Simulation summary

At the r²SCAN level, the (103) surface of tetragonal LiNi₂P₂ [I4/mmm] (no spin) shows an E_surf of 0.96 J m⁻².
According to r²SCAN, the (111) surface of orthorhombic Cs₂RbTa₃O₆(BO₃)₂ [Amm2] has an E_surf of 0.96 J m⁻².
According to GGA-PBEsol, the (321) surface of cubic Ba₄CdSb₃O₁₂ [Im3̄m] has an E_surf of 0.83 J m⁻².
According to DFT-LDA, the (011) surface of orthorhombic U₈TiMo₂Ru [Pmmm] has an E_surf of 2.47 J m⁻².
At the r²SCAN+rVV10 level, the (115) surface of tetragonal Mg₆GeSb [P4/nmm] shows an E_surf of 0.76 J m⁻².
At the r²SCAN level, the (001) surface of gamma-Nb₄N₃ [I4/mmm] shows an E_surf of 1.83 J m⁻².
According to r²SCAN, the (110) surface of tetragonal Cs₂SnGe [P4̄2c] has an E_surf of 0.20 J m⁻².
According to r²SCAN+rVV10, the (001) surface of monoclinic Ba₃Sb [C2/m] has an E_surf of 0.48 J m⁻².
At the r²SCAN level, the (01-12) surface of Li3Ag2F4 [P-3m1] shows an E_surf of 0.61 J m⁻².
According to r²SCAN, the (010) surface of triclinic Cd₂ZnGaSi₂As₅S [P1] has an E_surf of 0.61 J m⁻².
At the r²SCAN level, the (101̄2) surface of hexagonal Sc₂MoTc₃ [P6₃/mmc] shows an E_surf of 2.44 J m⁻².
According to r²SCAN+rVV10, the (011̄1) surface of trigonal BeGaAsTe [P3m1] (remark: may be polar) has an E_surf of 0.78 J m⁻².
According to r²SCAN+rVV10, the (130) surface of KVO3 [Pbcm] (remark: perhaps lowered by a distortion) has an E_surf of 0.46 J m⁻².
At the r²SCAN level, the (111) surface of cubic PbIn₈O₈ [Fm3̄m] shows an E_surf of 0.49 J m⁻².
According to r²SCAN, the (221̄) surface of monoclinic PtZn₄ [Cm] has an E_surf of 1.20 J m⁻².
According to r²SCAN, the (10-10) surface of GeSi7C8 [P3m1] has an E_surf of 2.49 J m⁻².